First-principles data

orthorhombic NiGe (Pnma) / PBEsol / longest Ni–neighbour distance in the first coordination sphere: 2.766 Å
NiPtSi2 (Pmn2_1), +2% uniaxial strain along [100] / PBEsol / longest Ni–neighbour distance in the first coordination sphere: 2.803 Å / average strain perpendicular to the loading direction: -0.784 %
CoNiPdSi6 (Imm2), -1.6% uniaxial strain along [010] / r2SCAN / longest Ni–neighbour distance in the first coordination sphere: 2.342 Å / average strain perpendicular to the loading direction: 0.658 %
CoNiPt2 (Pmmm) / PBEsol / longest Ni–neighbour distance in the first coordination sphere: 2.668 Å
CoNi6Pt7 (C2/m), +0.5% uniaxial strain along [001] / LDA / longest Ni–neighbour distance in the first coordination sphere: 2.681 Å / average strain perpendicular to the loading direction: -0.183 %
GeNi2Si (P2_1/m), +1% biaxial strain in the (001) plane / PBEsol / longest Ni–neighbour distance in the first coordination sphere: 2.792 Å / perpendicular strain ε_⊥ along the (001) normal: -0.971 %
CoNi3Si8 (C2/m), +2% biaxial strain in the (100) plane / PBEsol / longest Ni–neighbour distance in the first coordination sphere: 2.368 Å / perpendicular strain ε_⊥ along the (100) normal: -1.112 %
Ni3Ag3Sn2 (Pmm2), +1.6% uniaxial strain along [001] / PBE / longest Ni–neighbour distance in the first coordination sphere: 3.310 Å / average strain perpendicular to the loading direction: -0.525 %
PtCoNi2Ge2Si2 (Pm), -1.5% biaxial strain in the (010) plane / PBEsol / longest Ni–neighbour distance in the first coordination sphere: 2.798 Å / perpendicular strain ε_⊥ along the (010) normal: 2.044 %
PdNiGeSi (Pmc21), +2% biaxial strain in the (001) plane / PBE / longest Ni–neighbour distance in the first coordination sphere: 2.463 Å / perpendicular strain ε_⊥ along the (001) normal: -2.299 %
F4MnNi (Cmmm), -2% biaxial strain in the (001) plane / PBEsol / longest Ni–neighbour distance in the first coordination sphere: 2.037 Å / perpendicular strain ε_⊥ along the (001) normal: 2.013 %
CoMnNi6 (Pmm2), +1% uniaxial strain along [010] / PBEsol / longest Ni–neighbour distance in the first coordination sphere: 2.551 Å / average strain perpendicular to the loading direction: -0.290 %
NiPdSi2 (Pmn2_1), -2.4% biaxial strain in the (010) plane / PBEsol / longest Ni–neighbour distance in the first coordination sphere: 2.883 Å / perpendicular strain ε_⊥ along the (010) normal: 2.720 %
CoMnNi2 (Pmmm) / PBEsol / longest Ni–neighbour distance in the first coordination sphere: 2.525 Å
Cu3Ni3Sn2 (Pmm2), +0.5% uniaxial strain along [001] / PBEsol / longest Ni–neighbour distance in the first coordination sphere: 2.788 Å / average strain perpendicular to the loading direction: -0.184 %
HfNi3Sn3Ti2 (Imm2) / PBE / longest Ni–neighbour distance in the first coordination sphere: 2.659 Å
FeMnNi5Pd (Amm2) / PBE / longest Ni–neighbour distance in the first coordination sphere: 2.664 Å
CoMn2Ni (Pmmm) / PBE / longest Ni–neighbour distance in the first coordination sphere: 2.522 Å